Compound & Space group & System & Method & Density of electronic states g(E) within roughly 0.2 eV on either side of the Fermi level [states/eV per atom] & Spin polarization P close to the Fermi level [%] & Maximum local spin moment [μB] \\
\hline
MnFePtNi & Cmmm & at 3 GPa & r²SCAN & 0.752 & -5.99 & 2.975 \\